Calculated properties

| Crystal | Space group | Functional | Remark | Result |
|---|---|---|---|---|
| ordered CdSb$_{0.5}$As$_{0.5}$ | Pca2$_{1}$ | Boltzmann equation in r2SCAN+rVV10 | - | max-to-min anisotropy ratio of the phonon thermal conductivity at 300 K from r²SCAN BTE calculations 1.25; smallest eigenvalue of the κ$_{L}$ tensor at 300 K (r2SCAN-BTE) 1.00 W/mK; mean relative phonon linewidth at 300 K (BTE, r2SCAN) 3.90 %; κ$_{l}$,avg (300 K, phonon BTE, r2SCAN) 1.09 W/mK |
| PdSi$_{64}$ | P$\bar{4}$3m | Boltzmann equation in r2SCAN | - | max-to-min anisotropy ratio of the phonon thermal conductivity at 300 K from r²SCAN BTE calculations 1.00; smallest eigenvalue of the κ$_{L}$ tensor at 300 K (r2SCAN-BTE) 7.82 W/mK; mean relative phonon linewidth at 300 K (BTE, r2SCAN) 1.64 %; κ$_{l}$,avg (300 K, phonon BTE, r2SCAN) 7.82 W/mK; mean phonon thermal conductivity κ$_{ph}$ at 300 K and 20 nm grain size calculated with the r2SCAN functional 5.7 W/mK |
| Zn$_{2}$OSe | I$\bar{4}$2d | Boltzmann equation in r2SCAN | - | max-to-min anisotropy ratio of the phonon thermal conductivity at 300 K from r²SCAN BTE calculations 1.13; smallest eigenvalue of the κ$_{L}$ tensor at 300 K (r2SCAN-BTE) 10.84 W/mK; mean phonon Γ/ω (r2SCAN, 300 K) 1.0 %; κ$_{l}$,avg (300 K, phonon BTE, r2SCAN) 11.32 W/mK |
| GdLuO$_{3}$ | C2 | Boltzmann equation in r2SCAN | without scattering by spins | max-to-min anisotropy ratio of the phonon thermal conductivity at 300 K from r²SCAN BTE calculations 1.10; smallest eigenvalue of the κ$_{L}$ tensor at 300 K (r2SCAN-BTE) 9.38 W/mK; Tr(κ$_{L}$)/3 (r2SCAN, T = 300 K) 9.7 W/mK |
| CuHgInTe3 | C2221 | Boltzmann equation in r2SCAN | without scattering by electrons | max-to-min anisotropy ratio of the phonon thermal conductivity at 300 K from r²SCAN BTE calculations 1.67; smallest eigenvalue of the κ$_{L}$ tensor at 300 K (r2SCAN-BTE) 1.09 W/mK; κ$_{l}$,avg (300 K, phonon BTE, r2SCAN) 1.55 W/mK |
| MgCdSn$_{2}$P$_{4}$ | I$\bar{4}$ | Boltzmann equation in r2SCAN+rVV10 | - | max-to-min anisotropy ratio of the phonon thermal conductivity at 300 K from r²SCAN BTE calculations 1.00; smallest eigenvalue of the κ$_{L}$ tensor at 300 K (r2SCAN-BTE) 14.57 W/mK; mean relative phonon linewidth at 300 K (dispersion-corrected r2SCAN) 0.6 %; κ$_{l}$,avg (300 K, phonon BTE, r2SCAN) 14.57 W/mK |
| Mg5Te4S | I-4m2 | Boltzmann equation in r2SCAN+rVV10 | - | max-to-min anisotropy ratio of the phonon thermal conductivity at 300 K from r²SCAN BTE calculations 1.54; smallest eigenvalue of the κ$_{L}$ tensor at 300 K (r2SCAN-BTE) 5.59 W/mK; mean relative phonon linewidth at 300 K (dispersion-corrected r2SCAN) 0.9 %; κ$_{l}$,avg (300 K, phonon BTE, r2SCAN) 7.62 W/mK |
| Tb$_{4}$FeCr$_{3}$O$_{12}$ | P2$_{1}$/c | Boltzmann equation in r2SCAN+rVV10 | without scattering by spins | max-to-min anisotropy ratio of the phonon thermal conductivity at 300 K from r²SCAN BTE calculations 1.14; smallest eigenvalue of the κ$_{L}$ tensor at 300 K (r2SCAN-BTE) 6.95 W/mK; direction-averaged lattice thermal conductivity κ$_{L}$ at 300 K from dispersion-corrected r2SCAN 7.4 W/mK |
| Cu2CdSnSe3S | Cm | Boltzmann equation in r2SCAN | without scattering by electrons | max-to-min anisotropy ratio of the phonon thermal conductivity at 300 K from r²SCAN BTE calculations 1.21; smallest eigenvalue of the κ$_{L}$ tensor at 300 K (r2SCAN-BTE) 4.46 W/mK; Tr(κ$_{L}$)/3 (r2SCAN, T = 300 K) 4.85 W/mK |
| Mg3CdSe4 | P-43m | Boltzmann equation in r2SCAN+rVV10 | - | max-to-min anisotropy ratio of the phonon thermal conductivity at 300 K from r²SCAN BTE calculations 1.00; smallest eigenvalue of the κ$_{L}$ tensor at 300 K (r2SCAN-BTE) 8.50 W/mK; mean relative phonon linewidth at 300 K (dispersion-corrected r2SCAN) 0.8 %; κ$_{l}$,avg (300 K, phonon BTE, r2SCAN) 8.50 W/mK |
| stannite Cu2CdSiTe4 | I-42m | Boltzmann equation in r2SCAN+rVV10 | - | max-to-min anisotropy ratio of the phonon thermal conductivity at 300 K from r²SCAN BTE calculations 1.28; smallest eigenvalue of the κ$_{L}$ tensor at 300 K (r2SCAN-BTE) 4.25 W/mK; mean relative phonon linewidth at 300 K (dispersion-corrected r2SCAN) 1.6 %; κ$_{l}$,avg (300 K, phonon BTE, r2SCAN) 5.04 W/mK |
| Y$_{5}$Ru$_{2}$O$_{12}$ | C2/m | Boltzmann equation in r2SCAN | without scattering by spins | max-to-min anisotropy ratio of the phonon thermal conductivity at 300 K from r²SCAN BTE calculations 1.66; smallest eigenvalue of the κ$_{L}$ tensor at 300 K (r2SCAN-BTE) 8.17 W/mK; κ$_{l}$,avg (300 K, phonon BTE, r2SCAN) 10.48 W/mK |
| ThIrSb | Pnma | Boltzmann equation in r2SCAN | without scattering by electrons; metallic, and in good metals electrons carry most of the heat; the lattice part leaves out scattering by electrons, so may be too high | max-to-min anisotropy ratio of the phonon thermal conductivity at 300 K from r²SCAN BTE calculations 1.56; smallest eigenvalue of the κ$_{L}$ tensor at 300 K (r2SCAN-BTE) 1.21 W/mK; κ$_{l}$,avg (300 K, phonon BTE, r2SCAN) 1.53 W/mK |
| Cs$_{4}$Cd$_{2}$GeSiTe$_{8}$ | P$\bar{4}$2m | Boltzmann equation in r2SCAN+rVV10 | - | max-to-min anisotropy ratio of the phonon thermal conductivity at 300 K from r²SCAN BTE calculations 2.06; smallest eigenvalue of the κ$_{L}$ tensor at 300 K (r2SCAN-BTE) 0.62 W/mK; mean relative phonon linewidth at 300 K (dispersion-corrected r2SCAN) 2.6 %; κ$_{l}$,avg (300 K, phonon BTE, r2SCAN) 0.84 W/mK |
| Y$_{6}$IrO$_{12}$ | R$\bar{3}$ | Boltzmann equation in r2SCAN | without scattering by spins | max-to-min anisotropy ratio of the phonon thermal conductivity at 300 K from r²SCAN BTE calculations 1.26; smallest eigenvalue of the κ$_{L}$ tensor at 300 K (r2SCAN-BTE) 5.06 W/mK; κ$_{l}$,avg (300 K, phonon BTE, r2SCAN) 5.49 W/mK |
| cerium oxyselenide | Pnnm | Boltzmann equation in r2SCAN | without scattering by spins | max-to-min anisotropy ratio of the phonon thermal conductivity at 300 K from r²SCAN BTE calculations 3.76; smallest eigenvalue of the κ$_{L}$ tensor at 300 K (r2SCAN-BTE) 1.86 W/mK; Tr(κ$_{L}$)/3 (r2SCAN, T = 300 K) 5.1 W/mK |